compound; space group; functional; remark; result
tetragonal Mg₅In₄Al; P4/mmm, No. 123; r2SCAN meta-GGA; -; "second-order elastic constant C11 41.0 GPa; second-order elastic constant C12 47.6 GPa; second-order elastic constant C13 51.6 GPa; second-order elastic constant C33 37.9 GPa; second-order elastic constant C44 20.2 GPa; second-order elastic constant C66 22.7 GPa"
rhombohedral CaPdAu₂; R3̄m, No. 166; r2SCAN meta-GGA; -; "spectral width of the indefinite-permittivity range 0.00 eV; mean ε2 over 800–2500 nm (interband only, no Drude term) 38"
orthorhombic NaCdPO₄; Pnma, No. 62; r2SCAN meta-GGA; -; energy spacing of the two uppermost valence bands 0.00 eV
rhombohedral Ca₂Ni₃Pt; R3̄m, No. 166; r2SCAN meta-GGA; metallic, and in good metals electrons carry most of the heat; "κel at 300 K from the Wiedemann–Franz relation 31 W/(m K); ratio of bulk modulus to shear modulus 2.23; longitudinal sound velocity vL 4.79 km s⁻¹; vt 2.54 km s⁻¹; average elastic wave velocity vm 2.84 km s⁻¹; θ_Debye 336 K; κ_min 0.87 W/(m K)"
orthorhombic MgTi₅Zn₆; Immm, No. 71; r2SCAN meta-GGA; -; "d ln μ/d ln V of the magnetic moment μ 1.08; bulk modulus under hydrostatic loading 103 GPa"
tetragonal Ba₂Sr₄Bi₃O₂; I4/mmm, No. 139; r2SCAN+rVV10; -; "magnitude of the Sr quadrupole coupling constant 59.6 MHz; highest-frequency Sr NQR line 9.84 MHz; Vzz(O) -0.94 ×10²¹ V/m²; ηQ(O) 0.00; magnitude of the O quadrupole coupling constant 0.583 MHz; highest-frequency O NQR line 0.175 MHz"
SrPb3S4; Cmmm; r2SCAN+rVV10 shifted to the HSE06 gap; -; "RI at 589 nm (along a) 3.71; refractive index nb at 589 nm 3.68; c-axis refractive index at 589 nm 3.72"
trigonal CsLiRuCl₆; P312, No. 149; r2SCAN+rVV10; -; "effective valence band density of states (300 K) 4.7e+20 cm⁻³; energy offset ΔE to the next same-spin valence band 1.23 eV; splitting between the highest spin-up and highest spin-down valence states 0.58 eV"
NbWMo2; P4/mmm; r2SCAN meta-GGA; -; "mean net atomic charge of Nb from Bader analysis 0.64 e; mean net atomic charge of W from Bader analysis -0.12 e; mean net atomic charge of Mo from Bader analysis -0.26 e"
trigonal K₃FeNp₂O₉; P3̄m1, No. 164; r2SCAN shifted to the HSE06 gap; -; "n(0) 2.26; electronic dielectric constant 5.13; refractive index at a wavelength of 589 nm 2.39; double refraction at long wavelengths 0.015; birefringence value (Δn) at λ = 589 nm 0.023; Abbe value 13"
triclinic RbMn(PO₄)₂; P1̄, No. 2; r2SCAN+U; -; magnetic moment per atom 0.2 μB per atom
monoclinic CrTi₂Te₄; C2/m, No. 12; r2SCAN meta-GGA; -; second-order elastic constant C46 1.2 GPa
tetragonal Ni₂MnAl; P4/mmm, No. 123; r2SCAN meta-GGA; -; DOS at the Fermi level 0.33 per eV per atom
monoclinic Cu₃ReBr₂F₆; C2/m, No. 12; r2SCAN meta-GGA; -; "saturation magnetization 0.11 T; spin polarization ratio at the Fermi level 97 %"
tetragonal Cr₂MnB₂; P4/mbm, No. 127; r2SCAN meta-GGA; metallic, and in good metals electrons carry most of the heat; "ratio of bulk modulus to shear modulus 1.14; longitudinal sound velocity vL 8.79 km s⁻¹; vt 5.59 km s⁻¹; average elastic wave velocity vm 6.15 km s⁻¹; θ_Debye 881 K; κ_min 2.6 W/(m K)"
NdSmGeI2; P3m1; r2SCAN+rVV10; -; energy spacing of the two uppermost valence bands 0.00 eV
tetragonal Na₃WO₄Cl; P4/nmm, No. 129; HSE06 hybrid DFT; -; theoretical electronic band gap 6.3 eV
monoclinic LiN₂HO₆; C2/c, No. 15; r2SCAN meta-GGA; -; "nearest-neighbour bond length d(H–O) 1.21 angstrom; nearest-neighbour bond length d(N–O) 1.22 angstrom; nearest-neighbour bond length d(Li–O) 2.07 angstrom"
triclinic C₁₀H₂₂Br₂N₄O₂; P1̄, No. 2; r2SCAN with spin–orbit coupling; -; "valence-band spin splitting 0.00 meV; linear spin-splitting coefficient for holes 0.00 eV Å; spin-splitting energy ΔE (CB) 0.00 meV; linear spin-splitting coefficient of the conduction band 0.00 eV Å"
tetragonal Sn₄SbTe₃; I4/mmm, No. 139; r2SCAN+rVV10; -; "Vzz(Sb) -8.23 ×10²¹ V/m²; ηQ(Sb) 0.00; magnitude of the Sb quadrupole coupling constant 108 MHz; highest-frequency Sb NQR line 32.4 MHz"
orthorhombic Ca₄MnN₄; Pnma, No. 62; r2SCAN meta-GGA; -; "hole eff. mass (c direction) 3.8 mₑ; hole mass along the a-axis 13 mₑ; hole effective mass along [010] 22 mₑ"
Mo3N2Cl11; Pca21; r2SCAN+U+rVV10; -; saturation magnetization 0.028 T
tetragonal Mn₃Ni₇Ge₂; I4/mmm, No. 139; r2SCAN meta-GGA; -; bulk modulus B 174 GPa
trigonal KCaPuCl₆; P3̄1c, No. 163; HSE06 hybrid DFT; -; theoretical Eg (direct) 3.71 eV